Simulation summary

compound; symmetry; theory; undoped b-axis Seebeck coefficient at 900 K [μV K⁻¹]
Cs5Nb2S4Cl9; Immm; r2SCAN + SOC; -430